DFT results

When a kink in the [1-11]-oriented step on the (110) surface of RuAl (ruthenium aluminide) (Pm-3m) (unreconstructed vicinal (10 7 -2) surface, kink spacing 12.0 Å, terrace width 8.9 Å, kink with 0.5 extra Al atoms relative to bulk and terraces, Al atom with 11 neighbours within 3.09 Å) is calculated with PBEsol, the outward displacement from the bulk site (normal to the vicinal surface) is -0.01 Å and the mean change in its bond lengths from the bulk is -0.1 %.

We ran harmonic transition-state theory on rev-vdW-DF2 on MoO(HCl)(NH)* → MoO(NH)* + HCl* on the Mo/N-terminated β-Mo2N(001) surface (remark: this method missed its lab check on barriers; the program warned about an electronic state; no saddle was found on the path) and found that its log10 of the forward rate constant in s⁻¹ (200 °C) is 11.3, its log10 of the forward rate constant in s⁻¹ (300 °C) is 12.0, its log10 of the forward rate constant in s⁻¹ (400 °C) is 12.5 and its log10 of the backward rate constant in s⁻¹ (300 °C, per site at unit coverages) is 10.7.

When an O atom (bonded to 1 In, 2 Ga and 1 Zn at 1.89 to 2.16 Å) in amorphous In-Ga-Zn oxide (In:Ga:Zn = 1:2:1) (defect-free, quenched sample 6) is calculated with LAK on r2SCAN geometries (remark: such values missed their lab check; a learned potential made the glass), the quadrupole coupling C_Q of ¹⁷O is -2.49 MHz.

When interstitially incorporated Bi in amorphous Ru50Zr50 (inserted into the largest voids, then relaxed, average over sites) is calculated with RPBE on r2SCAN geometries (remark: the same calculation in r2SCAN missed its lab check; a learned potential made the glass; single hops understate the barrier to diffusion), the barrier of the easiest single hop is 1.21 eV.